Compound  Symmetry  Theory  Result
Ba3Ag3Au2  Cmcm  DFT-r2SCAN  principal component of the electric field gradient at the gold site 22.9 ×10²¹ V/m²; asymmetry parameter of the electric field gradient at Au 0.16; Au quadrupolar coupling constant CQ (absolute value) 302 MHz; highest ν_NQR(Au) 152 MHz
RbKHg2Cl6  C2/c  r2SCAN+rVV10  principal component of the electric field gradient at the mercury site -46.6 ×10²¹ V/m²; asymmetry parameter of the electric field gradient at Hg 0.14; Hg quadrupolar coupling constant CQ (absolute value) 436 MHz; highest ν_NQR(Hg) 219 MHz
Sr4AgAuN  Cmcm  DFT-r2SCAN  principal component of the electric field gradient at the gold site 7.15 ×10²¹ V/m²; asymmetry parameter of the electric field gradient at Au 0.22; Au quadrupolar coupling constant CQ (absolute value) 94.6 MHz; highest ν_NQR(Au) 47.7 MHz
MoNiPt2  Pmmm  DFT-r2SCAN  principal component of the electric field gradient at the platinum site 6.77 ×10²¹ V/m²; asymmetry parameter of the electric field gradient at Pt 0.63
CaMgAu2Al2  P-3m1  DFT-r2SCAN  principal component of the electric field gradient at the gold site 18.1 ×10²¹ V/m²; asymmetry parameter of the electric field gradient at Au 0.00; Au quadrupolar coupling constant CQ (absolute value) 239 MHz; highest ν_NQR(Au) 120 MHz
Pb2HgO2(SO4)  P-1  r2SCAN+rVV10  principal component of the electric field gradient at the mercury site -65.1 ×10²¹ V/m²; asymmetry parameter of the electric field gradient at Hg 0.09; Hg quadrupolar coupling constant CQ (absolute value) 609 MHz; highest ν_NQR(Hg) 305 MHz
Ni5Pt4Cu4  I4/m  DFT-r2SCAN  principal component of the electric field gradient at the platinum site 5.13 ×10²¹ V/m²; asymmetry parameter of the electric field gradient at Pt 0.07
Ag3Au4Sn  I4/mmm  DFT-r2SCAN  principal component of the electric field gradient at the gold site -5.37 ×10²¹ V/m²; asymmetry parameter of the electric field gradient at Au 0.88; Au quadrupolar coupling constant CQ (absolute value) 71.1 MHz; highest ν_NQR(Au) 39.9 MHz
Y4IrTe2Se  P2/m  r2SCAN+rVV10  principal component of the electric field gradient at the iridium site -11.8 ×10²¹ V/m²; asymmetry parameter of the electric field gradient at Ir 0.02; Ir quadrupolar coupling constant CQ (absolute value) 233 MHz; highest ν_NQR(Ir) 117 MHz
BaLaGa  P4/nmm  r2SCAN+rVV10  principal component of the electric field gradient at the barium site 1.03 ×10²¹ V/m²; asymmetry parameter of the electric field gradient at Ba 0.20; Ba quadrupolar coupling constant CQ (absolute value) 5.89 MHz; highest ν_NQR(Ba) 2.96 MHz; principal component of the electric field gradient at the lanthanum site 11.8 ×10²¹ V/m²; asymmetry parameter of the electric field gradient at La 0.00
SrIr2Ga5  Immm  DFT-r2SCAN  principal component of the electric field gradient at the iridium site -10.4 ×10²¹ V/m²; asymmetry parameter of the electric field gradient at Ir 0.69
ScPtGa5  P4/mmm  DFT-r2SCAN  principal component of the electric field gradient at the platinum site 4.24 ×10²¹ V/m²; asymmetry parameter of the electric field gradient at Pt 0.00
Ca2AuGe3  Fmmm  DFT-r2SCAN  principal component of the electric field gradient at the gold site 26.7 ×10²¹ V/m²; asymmetry parameter of the electric field gradient at Au 0.02; Au quadrupolar coupling constant CQ (absolute value) 353 MHz; highest ν_NQR(Au) 177 MHz
Y2AuAl8  P4/mmm  DFT-r2SCAN  principal component of the electric field gradient at the gold site 8.83 ×10²¹ V/m²; asymmetry parameter of the electric field gradient at Au 0.00; Au quadrupolar coupling constant CQ (absolute value) 117 MHz; highest ν_NQR(Au) 58.4 MHz
PrIr4B4  P42/n  DFT-r2SCAN  principal component of the electric field gradient at the iridium site -11.8 ×10²¹ V/m²; asymmetry parameter of the electric field gradient at Ir 0.76; Ir quadrupolar coupling constant CQ (absolute value) 232 MHz; highest ν_NQR(Ir) 127 MHz
Ag2HgSn2Br6  P-1  r2SCAN+rVV10  principal component of the electric field gradient at the mercury site -6.07 ×10²¹ V/m²; asymmetry parameter of the electric field gradient at Hg 0.23; Hg quadrupolar coupling constant CQ (absolute value) 56.8 MHz; highest ν_NQR(Hg) 28.6 MHz
LaAu2Si2  I4/mmm  DFT-r2SCAN  principal component of the electric field gradient at the lanthanum site -0.21 ×10²¹ V/m²; La quadrupolar coupling constant CQ (absolute value) 1.06 MHz; highest ν_NQR(La) 0.227 MHz; principal component of the electric field gradient at the gold site -12.3 ×10²¹ V/m²; asymmetry parameter of the electric field gradient at Au 0.00
Y8IrIn2  C2/m  DFT-r2SCAN  principal component of the electric field gradient at the iridium site -12.2 ×10²¹ V/m²; asymmetry parameter of the electric field gradient at Ir 0.36; Ir quadrupolar coupling constant CQ (absolute value) 241 MHz; highest ν_NQR(Ir) 123 MHz
Y2Au2GeSi  P3m1  DFT-r2SCAN  principal component of the electric field gradient at the germanium site 1.57 ×10²¹ V/m²; Ge quadrupolar coupling constant CQ (absolute value) 7.45 MHz; highest ν_NQR(Ge) 1.24 MHz
HgAuAsS3  Cc  r2SCAN+rVV10  principal component of the electric field gradient at the mercury site -57.6 ×10²¹ V/m²; asymmetry parameter of the electric field gradient at Hg 0.29; Hg quadrupolar coupling constant CQ (absolute value) 539 MHz; highest ν_NQR(Hg) 273 MHz; principal component of the electric field gradient at the gold site -39.7 ×10²¹ V/m²; asymmetry parameter of the electric field gradient at Au 0.45
PtTe2  Cmcm  r2SCAN+rVV10  principal component of the electric field gradient at the platinum site 9.16 ×10²¹ V/m²; asymmetry parameter of the electric field gradient at Pt 0.91
CaPtGe2  Cmcm  DFT-r2SCAN  principal component of the electric field gradient at the platinum site -11.0 ×10²¹ V/m²; asymmetry parameter of the electric field gradient at Pt 0.21
Ba3Sr3AgZn2  P-62m  DFT-r2SCAN  principal component of the electric field gradient at the barium site 4.74 ×10²¹ V/m²; asymmetry parameter of the electric field gradient at Ba 0.59; Ba quadrupolar coupling constant CQ (absolute value) 27.0 MHz; highest ν_NQR(Ba) 14.3 MHz; principal component of the electric field gradient at the strontium site -1.85 ×10²¹ V/m²; asymmetry parameter of the electric field gradient at Sr 0.52
AuSn2S  R-3m  DFT-r2SCAN  principal component of the electric field gradient at the gold site -23.2 ×10²¹ V/m²; asymmetry parameter of the electric field gradient at Au 0.00; Au quadrupolar coupling constant CQ (absolute value) 307 MHz; highest ν_NQR(Au) 153 MHz